First-principles data

GaAs0.5625Sb0.4375/Al0.5Ga0.5As on GaAs(001) by HSE06 + spin-orbit coupling => electron barrier from the first layer into the second 0.207 eV, hole barrier from the first layer into the second 0.883 eV, computed first layer's gap 0.866 eV, computed second layer's gap 1.96 eV
MgTe(10-10)/TlSbTe2(0001) interface by r2SCAN+rVV10 => work of separation 0.343 J/m², shortest distance across 2.99 Å, interface dipole 1.29 eV
WS2(0001)/SrF2(111) interface by r2SCAN+rVV10 => work of separation 0.271 J/m², shortest distance across 2.89 Å, interface dipole 0.150 eV
Y3Ni2IrAl3 (P-62m, hexagonal) by DFT (r2SCAN) => volume 19 Å³/atom
CdTe(100)/BaS(100) interface by r2SCAN+rVV10 => work of separation 0.607 J/m², shortest distance across 2.59 Å, interface dipole 1.56 eV
Fddd TiSi2(111) on P42/mnm SnO2(100), fit 2 by r2SCAN+rVV10 with HSE06 band edges (remark: this method failed a lab check: a barrier's change between two metals on one substrate) => electron barrier -0.268 eV, hole barrier 3.12 eV
Ca2Ge(100) on SrCaSi(100) by r2SCAN+rVV10 with HSE06 band edges => valence offset (film less substrate) 0.319 eV, conduction offset (film less substrate) 0.172 eV
I41md TaP(101) on P63mc AlN(10-10) by r2SCAN+rVV10 with HSE06 band edges (remark: this method failed a lab check: a barrier's change between two metals on one substrate) => electron barrier 2.34 eV, hole barrier 3.30 eV
Fe(110)/Sc2Si2O7(010) interface by r2SCAN+rVV10 (remark: this method failed a lab check: work of separation) => work of separation 1.40 J/m²
SiO2(001) (P4_12_12) on ZnP2(001) by r2SCAN+rVV10 with HSE06 band edges => valence offset (film less substrate) -3.20 eV, conduction offset (film less substrate) 2.23 eV
Be2GeO4 (I-42d, tetragonal) by DFT-PBEsol => density 4.22 g/cm³, energy above competing phases 60 meV/atom; vs experiment: Be2GeO4 (R-3): density 3.868 g/cm³
P-6m2 WC(10-10) on Pm-3m LaPd3(100), fit 3 by r2SCAN+rVV10 => work of separation 4.01 J/m², shortest distance across 2.25 Å, contact potential 0.473 eV